| compound | space group | theory | remark | result |
|---|---|---|---|---|
| HfTiAu4 | #123 | DFT-r2SCAN | - | magnetic moment at the Hf site -0.07 Bohr magnetons; magnetic moment at the Ti site 0.66 Bohr magnetons |
| La2Mn2O7 | Fd-3m | r2SCAN+U | - | magnitude of C_Q(Mn) 13.8 MHz; max. NQR freq. (Mn) 4.14 MHz |
| La6RhCl11 | #12 | r2SCAN+rVV10 | - | m_e* 6.00 m_e |
| Y6C2ON2 | C2/m | DFT-r2SCAN | - | bare intraband plasma frequency ħω_p 1.64 eV; smallest principal value of unscreened ħω_p 1.43 eV; lowest bulk plasmon energy 13.39 eV; solar absorptance α_s (opaque) 68 %; light transmittance τ_v of a 10 nm layer 52 %; spectral width of the indefinite-permittivity range 0.00 eV |
| Gd | #67 | DFT-r2SCAN | - | Gd-5d N(E_F) per eV per Gd atom 0.62; Gd-4f N(E_F) per eV per Gd atom 0.017 |
| C4H24B2MgN4 | P21212 | r2SCAN+rVV10 | - | volume 7.5 Å³/atom |
| C12H16Fe2N4O2S2 | #9 | r2SCAN+rVV10 | - | E_above_hull 294 meV per atom; E_coh 4.59 eV atom⁻¹; calculated density 1.71 g cm⁻³ |
| MgTiPd14 | #123 | DFT-r2SCAN | - | Ti 3d orbital occupancy per atom 2.6; DOS-weighted average of E − E_F over occupied Ti 3d states -2.66 eV; Pd 4d orbital occupancy per atom 9.3; DOS-weighted average of E − E_F over occupied Pd 4d states -2.64 eV |
| La2ScVS6 | #14 | DFT-r2SCAN | - | principal component of the electric field gradient at the lanthanum site -7.39 ×10²¹ V/m²; (V_xx − V_yy)/V_zz at the La site 0.18; magnitude of C_Q(La) 36.8 MHz; max. NQR freq. (La) 7.86 MHz; principal component of the electric field gradient at the scandium site 1.51 ×10²¹ V/m²; (V_xx − V_yy)/V_zz at the Sc site 0.39 |
| La2Ti2SiO9 | #12 | DFT-r2SCAN | - | pressure coefficient of the band gap dE_g/dP 6.0 meV/GPa; calculated derivative of the band gap with respect to ln V -0.83 eV; calculated dE_g^dir/d ln V -0.87 eV; bulk modulus under hydrostatic loading 139 GPa |
| Tl3PbU3Se8 | #166 | r2SCAN+rVV10 | - | volume 31.2 Å³/atom |
| LaAlSn2 | #123 | DFT-r2SCAN | - | plasma frequency 5.80 eV; rms Fermi velocity ⟨v_F²⟩^(1/2) 8.65 ×10⁵ m/s; resistivity–mean free path product (ρλ) 13.7 ×10⁻¹⁶ Ω m²; ħω_p,min 5.65 eV; plasma frequency along the direction where it is highest 5.88 eV; best-axis ρλ 13.6 ×10⁻¹⁶ Ω m² |
| CoRh2Ga4 | #166 | DFT-r2SCAN | - | closest Rh–Ga contact distance 2.49 angstrom; closest Co–Ga contact distance 2.58 angstrom |
| Na3Ga3VO8 | #12 | r2SCAN+U shifted to the HSE06 gap | - | refractive index at 589 nm approximately along c* 1.78; index of refraction along b at a wavelength of 589 nm 1.92; n (λ = 589 nm, E at 8° to a) 1.98 |
| SrYb2O4 | #62 | DFT-r2SCAN | - | valence band effective density of states N_v at 300 K 8.3e+19 cm⁻³; separation of the two highest valence bands in the VBM spin channel 0.00 eV; splitting between the highest spin-up and highest spin-down valence states 0.51 eV |
| Sr2Pt(OH)8 | #14 | DFT-r2SCAN | - | average atomic basin volume of strontium from Bader analysis 16.7 Å3; average atomic basin volume of platinum from Bader analysis 12.7 Å3; average atomic basin volume of oxygen from Bader analysis 14.9 Å3; average atomic basin volume of hydrogen from Bader analysis 2.0 Å3 |
| YNb2O5N | #1 | DFT-r2SCAN | - | Y 4d orbital occupancy per atom 1.1; occupied Y 4d band center relative to the valence band maximum -3.39 eV; Nb 4d orbital occupancy per atom 2.6; occupied Nb 4d band center relative to the valence band maximum -3.92 eV; O 2p orbital occupancy per atom 4.9; occupied O 2p band center relative to the valence band maximum -3.08 eV |
| RbCrOsO6 | #149 | DFT-r2SCAN | - | electron eff. mass (ab plane) 24 m_e; m_e*[001] 25 m_e |
| Sc2NbB6 | #191 | DFT-r2SCAN | metallic, and in good metals electrons carry most of the heat | electronic part of the thermal conductivity at 300 K derived from the electrical resistivity via the W–F law 83 W m⁻¹ K⁻¹; B/G 0.96; v_l 10.7 km s⁻¹; transverse acoustic velocity 7.09 km s⁻¹; mean sound velocity v_m 7.76 km s⁻¹; Debye temperature θ_D 1087 K; amorphous limit of the lattice thermal conductivity 3.1 W m⁻¹ K⁻¹ |
| CeAuZn | #62 | DFT-r2SCAN | - | size of the spin moment per cerium atom with spin-orbit interaction included 0.99 Bohr magnetons |
| Rb3Pb2Br2Cl5 | I4/mmm | r2SCAN with spin–orbit coupling | - | SOC-induced valence-band spin splitting 0.00 meV; linear-in-k valence-band spin-splitting parameter 0.00 eV Å; energy separation of the spin-split conduction bands 0.00 meV; coefficient α of the linear-in-k spin splitting in the conduction band 0.00 eV Å |
| Cs2Na2PuS4 | #12 | DFT-HSE06 | - | calculated E_g 1.89 eV |
| Sr2Au4ZnSn3 | P-4m2 | DFT-r2SCAN | - | Au 5d orbital occupancy per atom 9.7; DOS-weighted average of E − E_F over occupied Au 5d states -4.99 eV; Zn 3d orbital occupancy per atom 10; DOS-weighted average of E − E_F over occupied Zn 3d states -7.52 eV; Sn 5s orbital occupancy per atom 1.6; DOS-weighted average of E − E_F over occupied Sn 5s states -7.60 eV |
| SmCuW2O8 | P-1 | DFT-r2SCAN | - | conduction-band density-of-states effective mass 6.3 m_e; 300 K effective density of conduction-band states N_C 4e+20 cm⁻³; energy separation to the next conduction band 0.23 eV; effective mass of holes 4.8 m_e; hole DOS effective mass 7.1 m_e; valence band effective density of states N_v at 300 K 4.7e+20 cm⁻³ |
| SrNiPt | #194 | DFT-r2SCAN | - | Sr-4d N(E_F) per eV per Sr atom 0.073; Ni-3d N(E_F) per eV per Ni atom 0.49; Pt-5d N(E_F) per eV per Pt atom 0.24 |
| ThOSe | #129 | DFT-r2SCAN | - | Th 6d orbital occupancy per atom 1.7; occupied Th 6d band center relative to the valence band maximum -3.87 eV; Th 5f orbital occupancy per atom 0.6; occupied Th 5f band center relative to the valence band maximum -2.83 eV; O 2p orbital occupancy per atom 4.7; occupied O 2p band center relative to the valence band maximum -4.39 eV |
| ZnGa3ON3 | #1 | r2SCAN shifted to the HSE06 gap | - | n_∞ 2.16; ε_inf 4.69; refractive index n (λ = 589 nm) 2.25; static electronic birefringence 0.024; birefringence Δn at 589 nm 0.021; E_onset (direct absorption, α = 1/μm) 2.67 eV |
| Ni6Co3S8 | #44 | DFT-r2SCAN | - | saturation magnetisation μ_0M_s 0.087 T; spin polarisation at the Fermi level 35 % |
| C11H13F3O7 | #4 | r2SCAN+rVV10 | - | average net Bader charge per C atom 0.83 e; average net Bader charge per H atom 0.09 e; average net Bader charge per O atom -1.18 e; average net Bader charge per F atom -0.67 e |
| CaEuCu2Sb2 | #164 | DFT-r2SCAN | - | Eu 5d orbital occupancy per atom 1.6; Eu 4f orbital occupancy per atom 6.9; DOS-weighted average of E − E_F over occupied Eu 4f states -0.32 eV; Cu 3d orbital occupancy per atom 9.8; DOS-weighted average of E − E_F over occupied Cu 3d states -3.38 eV; Sb 5s orbital occupancy per atom 1.6 |
| Cd2FePuO6 | R-3 | r2SCAN+U | - | saturation magnetisation μ_0M_s 0.73 T |
| BaPbF6 | #148 | DFT-r2SCAN | - | Ba 5p orbital occupancy per atom 6.0; occupied Ba 5p band center relative to the valence band maximum -8.13 eV; Pb 6s orbital occupancy per atom 0.8; occupied Pb 6s band center relative to the valence band maximum -5.60 eV; Pb 6p orbital occupancy per atom 0.7; occupied Pb 6p band center relative to the valence band maximum -2.48 eV |